Calculated properties

According to r2SCAN (VASP), interstitial Cu at the coherent twin boundary on (111) in BAs (F-43m) (a rotation twin, charge +1, relative to its lowest site in the bulk on the polar fault's lower-energy side) (remark: not checked against measurements; uncertain by about 0.005 eV from the potential step across the fault) has a site energy at 8.0 Å from the fault center toward the cation face, next to 4 B of 0.030 eV and a relative energy of the site coordinated by 4 As and 6 B atoms, 8.0 Å from the fault centre towards the anion-terminated face of 1.139 eV. At the PBEsol level, the Pt solute atom at the (110) surface of Mo (Im-3m, #229) (unreconstructed vicinal (5 4 -1) surface, steps along [1-11], terrace width 11.5 Å, one Pt per 8.1 Å of step length, relative to Pt substituting for a surface-layer Mo atom at the terrace center) (remark: not checked against measurements) shows a site energy of the solute embedded in the step edge in place of one molybdenum atom of -0.21 eV, a site energy E_site of an impurity substituting for an outermost-layer Mo atom at the bottom of the step of 0.54 eV, an E_site (solute adatom attached to the step, μ_Mo = E_bulk per atom) of 0.08 eV and a site energy of the solute adsorbed on the terrace, with a bulk reservoir for the extra molybdenum atom of 0.52 eV. According to PBEsol on rescaled r2SCAN geometries (VASP), zirconium on a boron site at a coherent twin boundary (CTB) on (111) in BP (F-43m, #216) (rotation twin, charge state +1, relative to the same bulk site on the lower-energy side of the polar boundary) (remark: not checked against measurements; uncertain by about 0.005 eV from the potential step across the fault) has a site energy at 1.0 Å from the fault center toward the anion face (hexagonal stacking) of 0.275 eV and a segregation energy in a cubic-stacked layer 1.6 Å from the fault centre towards the cation face of -0.050 eV. At the r2SCAN (VASP) level, magnesium on a cadmium site at an I2-type (0001) stacking fault in CdSe (P63mc, #186) (0 charge state, referenced to the corresponding site in the bulk) (remark: not checked against measurements) shows a segregation energy in a cubic-stacked layer 0.4 Å from the fault centre towards the cation face of 0.006 eV, a relative defect energy ΔE at a cubic (k) site 3.1 Å from the fault mid-plane towards the anion-polar face of 0.002 eV, a site energy at 4.0 Å from the fault center toward the cation face (hexagonal stacking) of 0.005 eV and a site energy at 11.1 Å from the fault center toward the cation face (hexagonal stacking) of 0.000 eV.